DFT results

formula	space group	system	method	ionisation energy [eV]
Al2BaTe4	P4/nbm	(100) slab, 12.7 Å film	BLYP+D3	5.04
BaNb2O8Sn	C2/m	(100) slab, 9.0 Å film	PBEsol	6.03